GGA-PBE predicts that orthorhombic TiTaAl6 [Cmmm] (biaxially strained by -1.5% in the (010) plane) has a density of states within about 0.2 eV of the Fermi level of 0.278 states/eV per atom, an energy relative to the unstrained cell of 7.080 meV/atom and a mean in-plane stress, positive in tension of -4.764 GPa.
r²SCAN gives rock-salt titanium nitride [Fm-3m] (+1.5% strain applied along the [111] axis) a density of states within about 0.2 eV of the Fermi level of 0.414 states/eV per atom, a mean Fermi velocity of 7.166 10⁵ m/s, an energy relative to the unstrained cell of 2.921 meV/atom and a uniaxial stress, positive in tension of 6.721 GPa.
GGA-PBE gives orthorhombic GaTa [Cmmm] (+3% strain applied along the [010] axis) a density of states within about 0.2 eV of the Fermi level of 0.457 states/eV per atom, a mean Fermi velocity of 5.196 10⁵ m/s, an energy relative to the unstrained cell of 7.068 meV/atom and a uniaxial stress, positive in tension of 4.721 GPa.
PBE+D3(BJ) gives Al4Se3Te3 [P2/m] (+1% biaxial strain in the (001) plane) a density of states within about 0.2 eV of the Fermi level of 0.197 states/eV per atom, an energy relative to the unstrained cell of 1.883 meV/atom and a mean in-plane stress, positive in tension of 1.274 GPa.